Simulation summary

Within DFT (r2SCAN), YRhTe (F-43m) is found to have an energy required to release solid Te of 1.78 eV per atom.